Simulation summary

compound, space group, system, theory, remark, electron effective mass m* [m_e]
Ga4SnSe7, "Pc, No. 7", -, "HSE06 with spin-orbit coupling where it matters, over all directions", -, 0.31
CdAlSbS, "Pmn2_1, No. 31", -, "HSE06 with spin-orbit coupling where it matters, over all directions", -, 0.16
ordered chalcopyrite zinc tin phosphide, -, carriers: electrons, "HSE06 with spin-orbit coupling where it matters, over all directions", -, 0.12
Ba2PrInSe5, "Cmc2_1, No. 36", -, "r²SCAN+rVV10, without spin-orbit coupling", -, 0.26
CaBi4O9, "P2/c, No. 13", -, "r²SCAN, without spin-orbit coupling, over all directions", -, 1.22
silver hexachlororhenate, "R-3, No. 148", -, HSE06 with spin-orbit coupling where it matters, without spin-orbit coupling, 2.74
Cs2NaSbCl6 double perovskite, Fm-3m, -, "r²SCAN+rVV10, without spin-orbit coupling, over all directions", -, 0.63
AgCuZnGeTe4, "I-4, No. 82", carriers: electrons, "HSE06 with spin-orbit coupling where it matters, over all directions", -, 0.28
IrSbTe, "P2_13, No. 198", -, "HSE06 with spin-orbit coupling where it matters, over all directions", -, 0.75
aluminum monosulfide, "R-3m, No. 166", -, r2SCAN, -, 0.45
In3SbS6, P21/m, -, "HSE06 with spin-orbit coupling where it matters, over all directions", -, 0.37
Ba2GeAs2, "P2_1/c, No. 14", -, "HSE06 with spin-orbit coupling where it matters, over all directions", -, 0.57
YAlCO, "R-3m, No. 166", -, r2SCAN, -, 0.42
Sb2Se2S, "Pnma, No. 62", carriers: electrons, HSE06 with spin-orbit coupling where it matters, -, 0.42
Li2TeCl6, "P-31m, No. 162", -, "r²SCAN+rVV10, without spin-orbit coupling, over all directions", -, 1.62
MoAs14O24, "P1, No. 1", -, r2SCAN, -, 29.45